[HSE06+SOC] Al1 B1 O4 Pb1 in Pnma, orthorhombic, holes: thermopower S with 1e+18 carriers/cm³ at 600 K = 618 uV/K, thermopower S with 1e+19 carriers/cm³ at 600 K = 420 uV/K, thermopower S with 1e+20 carriers/cm³ at 600 K = 228 uV/K, thermopower S with 1e+21 carriers/cm³ at 600 K = 76 uV/K
[HSE06+SOC] Ga2 In6 O8 Pt1 in Fm3̄m, cubic, holes: thermopower S with 1e+18 carriers/cm³ at 600 K = 807 uV/K, thermopower S with 1e+19 carriers/cm³ at 600 K = 609 uV/K, thermopower S with 1e+20 carriers/cm³ at 600 K = 410 uV/K, thermopower S with 1e+21 carriers/cm³ at 600 K = 209 uV/K